crystal; functional; remark; point-defect segregation energy from bulk RhAl (negative if exothermic) [eV]
diffusion of the pair of substitutional Si and a vacancy on Rh sites along the Σ5 (310)[001] symmetric tilt grain boundary in CsCl-type RhAl; r2SCAN meta-GGA; not checked against measurements; -2.62